Calculated properties

Al₅Pd₃Ru₃Ge [Cmm2, orthorhombic] was studied in PET-OMAD-S (machine-learned potential), where its bulk modulus B equals 180 GPa.
Within PET-OMAD-S (machine-learned potential), SnPbSTe [P2₁/m, monoclinic] is found to have a bulk modulus B of 46 GPa.
KIrSe2 [P-3m1] (on the lattice of KIrS2) was studied in HSE06, where its bulk modulus B equals 115 GPa.
Within PBEsol, Al₅GaAs₄Sb₂ [P3m1, trigonal] is found to have a bulk modulus B of 63 GPa.
Within PET-OMat-S+D3(BJ) (machine-learned potential), GeGaBiSe [P3m1] (on the lattice of GeGaSbSe) is found to have a bulk modulus B of 40 GPa.
Ga₆Zr [Fm3̄m, cubic] was studied in r2SCAN, where its bulk modulus B equals 77 GPa.
Within Stillinger-Weber (force field), ZnHg₃STe₃ [R3m, rhombohedral] is found to have a bulk modulus B of 50 GPa.
Within SevenNet-0 (machine-learned potential), SnGaO₃ [P3̄1m, trigonal] is found to have a bulk modulus B of 86 GPa.
PdTiSi [Pnma, orthorhombic] was studied in HSE06, where its bulk modulus B equals 183 GPa.
Within MACE-MPA-0 (machine-learned potential), MgAs₄O₈ [P1̄, triclinic] is found to have a bulk modulus B of 33 GPa.
Within PBEsol, simple cubic Sb is found to have a bulk modulus B of 63 GPa. When Sb (R-3m) is measured, the bulk modulus is 38.3 GPa (measurement temperature between 1 and 300 K).
Within PBEsol, Sr4Ni3P [Pmm2] (on the lattice of Sr4Pt3P) is found to have a bulk modulus B of 29 GPa.
Ni₃Pd₃Pt₂ [Pmmm, orthorhombic] was studied in SevenNet-l3i5 (machine-learned potential), where its bulk modulus B equals 196 GPa.
Within r2SCAN, Al4P3Bi [I-42m] (on the lattice of Ga4P3Bi) is found to have a bulk modulus B of 79 GPa.
C15 Fe₂La was studied in PBEsol, where its bulk modulus B equals 95 GPa.
BiGaTe₂ [R3̄m, rhombohedral] was studied in MACE-MPA-0 (machine-learned potential), where its bulk modulus B equals 30 GPa.
Al₄Ga₃InAs₈ [C2, monoclinic] was studied in PET-MAD-S 1.6 (machine-learned potential), where its bulk modulus B equals 65 GPa.
TeOCl₄ [I4/m, tetragonal] was studied in vdW-DF3-opt1, where its bulk modulus B equals 26 GPa.
LiAg3C4N4S4 [P1] was studied in PET-OMAD-S (machine-learned potential), where its bulk modulus B equals 22 GPa.
Within PET-MAD-S 1.6 (machine-learned potential), NaCdF3 [R3c] (on the lattice of NaHgF3) is found to have a bulk modulus B of 46 GPa.
Within MACE-MPA-0 (machine-learned potential), Co₃Ti₂Y [P4/mmm, tetragonal] is found to have a bulk modulus B of 125 GPa.
Ni₇PdPtCo₃ [Pmmm, orthorhombic] was studied in EAM (force field), where its bulk modulus B equals 181 GPa.
Within PBEsol, VBaO₃ [P2₁/m, monoclinic] is found to have a bulk modulus B of 78 GPa.
Ta₃CP [Cmcm, orthorhombic] was studied in SevenNet-l3i5 (machine-learned potential), where its bulk modulus B equals 215 GPa.